{"compound": "L12 AuCu3", "space_group": "Pm-3m", "system": "Co substituting for Au, 1 in 8", "method": "r²SCAN", "remark": "doubtful", "net spin moment of the cell [μB]": 2.007}
{"compound": "MgZn3Sn2O8", "space_group": "Imm2", "system": "neutral Zn vacancy (6-fold site), 28-atom cell", "method": "r2SCAN+D3(BJ)", "largest spin moment on one atom [μB]": 0.329}
{"compound": "LaCuAuGe₂", "space_group": "I4̄m2, no. 119", "system": "(100) slab, 6.4 Å film", "method": "TM", "remark": "doubtful: it includes the strain energy of another functional's geometry", "surface energy [J/m2]": 1.5}
{"compound": "HfZrCr4", "space_group": "F-43m", "system": "Sc substituting for Hf, 1 in 4", "method": "MS2", "remark": "doubtful: it includes the strain energy of another functional's geometry", "substitution energy [eV]": 0.7}
{"compound": "In₈N₄P₂SbAs", "space_group": "P1, no. 1", "method": "SOGGA", "remark": "doubtful: it includes the strain energy of another functional's geometry", "energy of formation [eV/atom]": 0.2}
{"compound": "VMn₂Co", "space_group": "Fm3̄m, no. 225", "system": "(110) slab, 4.0 Å film", "method": "MS-PBEl", "remark": "doubtful", "density of states within about 0.2 eV of the Fermi level [states/eV per atom]": 0.625, "spin polarisation near the Fermi level [%]": -37.48, "largest spin moment on one atom [μB]": 3.488}
{"compound": "TiCu₄", "space_group": "Pnma, no. 62", "system": "(001) slab, 19.2 Å film", "method": "HSE", "density of states within about 0.2 eV of the Fermi level [states/eV per atom]": 0.356}
{"compound": "MgNiSi", "space_group": "Pnma, no. 62", "system": "(110) slab, 10.1 Å film", "method": "MS-B86bl", "density of states within about 0.2 eV of the Fermi level [states/eV per atom]": 0.456}
{"compound": "CrPS₃Te", "system": "ultrathin sheet", "method": "PBEsol+DMFT", "largest lasting moment of a d shell in the paramagnet [μB]": 3.111, "largest instantaneous moment of a d shell [μB]": 3.336}
{"compound": "WCr₃", "space_group": "P4/mmm, no. 123", "system": "neutral missing Cr atom (next to 8 Cr), 32-atom cell", "method": "PBEsol+DMFT", "largest lasting moment of a d shell in the paramagnet [μB]": 0.270, "largest instantaneous moment of a d shell [μB]": 2.095}
{"compound": "PtAl₈", "space_group": "I4/mmm, no. 139", "system": "neutral He interstitial, 27-atom cell", "method": "HSE", "density of states within about 0.4 eV of the Fermi level [states/eV per atom]": 0.295}
{"compound": "TaRuRh2", "space_group": "P4/mmm", "system": "neutral Rh-on-Ta antisite, 32-atom cell, from the pure elements", "method": "r²SCAN", "defect formation energy [eV]": 2.7}
{"compound": "Mg₂Ge₂Se₃Te₃", "space_group": "Cm, no. 8", "method": "r2SCAN+rVV10", "density of states within about 0.4 eV of the Fermi level [states/eV per atom]": 0.137}
{"compound": "Y₂Sc₄Sn₃O₂", "space_group": "I4/mmm, no. 139", "system": "As incorporated on the Sn sublattice (8-fold site), 1 in 9", "method": "r²SCAN", "substitution energy [eV]": -1.4}
{"compound": "CsErS₂", "space_group": "R3̄m, no. 166", "method": "GGA-PBEsol", "net moment [μB/atom]": 0.8}
{"compound": "NaBa3NbO6", "space_group": "R-3c", "system": "neutral Nb vacancy, 44-atom cell", "method": "r2SCAN+D3(BJ)-ATM", "net spin moment of the cell [μB]": 5, "largest spin moment on one atom [μB]": 0.765}
{"compound": "CsPbInBr₆", "space_group": "P312, no. 149", "method": "DD-PBE0", "calculated band gap [eV]": 4.6}
{"compound": "cubic double perovskite strontium aluminum tantalate", "system": "Pd incorporated on the Ta sublattice, 1 in 4", "method": "TM", "remark": "doubtful", "net spin moment of the cell [μB]": 0.390, "largest spin moment on one atom [μB]": 0.085}
{"compound": "InGa₂Al₂Sb₅", "space_group": "Cm, no. 8", "system": "(010) slab, 4.4 Å film", "method": "HSE", "surface energy [J/m2]": 0.4}
{"compound": "terbium oxytelluride", "space_group": "I4/mmm, no. 139", "system": "(101) slab, 3.7 Å film", "method": "PBEsol+SOC", "surface energy [J/m2]": 0.8}
{"compound": "BaSrNi₂O₆", "space_group": "P6̄m2, no. 187", "method": "LDA+U", "hole mass (harmonic mean over directions) [m_e]": 5.385, "highest zone-centre vibration of the computed cell [cm⁻¹]": 685.8}
{"compound": "Ge₈S₃Se₄Te", "space_group": "Cm, no. 8", "system": "Sb incorporated on the Se sublattice (site 2 of 4), 1 in 12", "method": "DFT-LDA", "remark": "doubtful: it includes the strain energy of another functional's geometry", "substitution energy [eV]": 1.1}
{"compound": "AgBS₂", "system": "slab model of the (001) surface, about 9 Å thick (on the ordered crystal's own axes), with Te for the outermost S", "method": "GGA-PBEsol", "electron affinity [eV]": 4.1}
{"compound": "wolframite-type InVO4", "space_group": "P2/c", "system": "Fe substituting for V, 1 in 4", "method": "TASK", "net spin moment of the cell [μB]": 2.996, "largest spin moment on one atom [μB]": 2.715}